Within PET-OMAD-S (machine-learned potential), an ultrathin sheet of Ga8Te3SeS4 is found to have a mixing enthalpy ΔH_mix with respect to Ga2SeS and Ga2TeS in the same 2D structure of 3.308 meV/atom.
Within PBE, an ultrathin sheet of Ga6Te2SeS3 (remark: doubtful: the cell and its end members may not have kept one structure) is found to have a mixing enthalpy ΔH_mix with respect to Ga2SeS and Ga2TeS in the same 2D structure of -2.744 meV/atom.